DFT (PBEsol) gives TiNb3S6Se2 [R-3m, No. 166] a reflectance R at λ = 589 nm of 29.98 %, a refractive index at a wavelength of 589 nm of 2.204, an optical extinction coefficient at a wavelength of 589 nm of 1.525, a refractive index at a wavelength of 193 nm of 1.862 and an optical extinction coefficient at a wavelength of 193 nm of 1.917. DFT (r2SCAN) gives ZrSc2Pt3Hg3 [Amm2, No. 38] a cell volume per atom of 19.2 A^3/atom.